Computed values

Compound & System & Theory & Remark & Result \\
\hline
substrate-free HfO$_{2}$ film 5 cation layers thick, cut parallel to the (111) plane of the cubic Fm-3m crystal & at +3% biaxial strain, bare, held to its symmetry & r²SCAN+rVV10 & not checked against measurements & E$_{bulk}$(parent crystal, same strain) − E$_{bulk}$(monoclinic P21/c, unstrained) 260.6 meV per cation \\
CH$_{2}$NH* → CH$_{2}$* + NH* on the Si-terminated TiSi(210) surface (b < c < a) & - & harmonic transition-state theory on RPBE//rev-vdW-DF2 & - & log10 k$_{fwd}$ (s⁻¹) at 200 °C 3.6; log10 k$_{fwd}$ (s⁻¹) at 300 °C 5.4; log10 k$_{fwd}$ (s⁻¹) at 400 °C 6.7; log10 of the site-normalized backward rate constant in s⁻¹ at unit coverages, 300 °C -4.1; log10 of the reactive sticking probability at 300 °C -6.2 \\